Calculated properties

DFT (PBE) predicts that cubic ordered Cd₀.₇₅Zn₀.₂₅Se [P4̄3m] (in the Cd₃ZnS₄ lattice) (remark: without LO-TO splitting) has a highest optical phonon frequency at Γ of 240 1/cm. DFT (PBE) gives trigonal BAlN₂ [P3m1] (remark: without LO-TO splitting) a highest optical phonon frequency at Γ of 1124 1/cm. PET-OMAD-S (machine-learned potential) predicts that trigonal TaSiC₂ [P3m1] (remark: without LO-TO splitting) has a highest optical phonon frequency at Γ of 720 1/cm. DFT (PBE) gives trigonal AlGaBAs₃ [P3m1] ((0001) in-plane biaxial strain of +1.6%) (remark: without LO-TO splitting) a highest optical phonon frequency at Γ of 603 1/cm. PW91 predicts that tetragonal ordered Cd₀.₅Zn₀.₅S [P4̄m2] (remark: without LO-TO splitting) has a highest optical phonon frequency at Γ of 292 1/cm. DFT (PBEsol) predicts that trigonal lanthanum aluminate [P3̄m1] (remark: without LO-TO splitting) has a highest optical phonon frequency at Γ of 698 1/cm. r2SCAN meta-GGA gives CsCl-type AgLi (remark: without LO-TO splitting) a highest optical phonon frequency at Γ of 326 1/cm. DFT (PBEsol) gives A15 trivanadium silicide (in the V₃Ge lattice) (remark: without LO-TO splitting) a highest optical phonon frequency at Γ of 329 1/cm. DFT (PBEsol) gives rhombohedral InScO₃ [R3c] (remark: without LO-TO splitting) a highest optical phonon frequency at Γ of 624 1/cm. DFT (PBEsol) gives hcp Cu [P63/mmc] (-1.2% biaxial strain in the (11-20) plane) (remark: without LO-TO splitting) a highest optical phonon frequency at Γ of 275 1/cm. DFT (PBEsol) predicts that trigonal ordered Sc₀.₅Ga₀.₅N [P3m1] (remark: without LO-TO splitting) has a highest optical phonon frequency at Γ of 617 1/cm. PET-OMat-S (machine-learned potential) predicts that monoclinic ordered PbSi₀.₅Ge₁.₅ [Cm] (remark: without LO-TO splitting) has a highest optical phonon frequency at Γ of 331 1/cm.